First-principles data

compound & symmetry & case & theory & result \\
\hline
molybdenum(IV) oxide & I4$_1$/amd & - & r2SCAN+U & modulus of rigidity (G) 48 GPa; E 133 GPa \\
SrMo$_2$SnAs$_6$ & P$\bar{1}$ & - & DFT (r2SCAN) & ρ$_{calc}$ 6.45 g cm⁻³; formation energy ΔE$_{cp}$ relative to the most competing phases 78 meV/atom; cohesive energy per atom 3.74 eV per atom; DOS at the Fermi level 0.26 per eV per atom \\
BaCu$_3$SbO$_5$ & P2/c & non-spin-polarized & DFT (r2SCAN) & calculated bandgap energy 0.69 eV \\
Ni$_3$O$_4$ & Cmmm & gap: own, wavelength: 589, thickness: 500 & r2SCAN+U with independent particles and r2SCAN+U's gap, at long wavelengths & index of refraction n(λ → ∞) at the independent-particle level 2.74; static birefringence Δn (IPA) 0.329 \\